Calculated properties

r2SCAN run on V₃WRe₄OsAl (#139), (1 0 2) facet finished: surface energy γ = 3.56 J/m²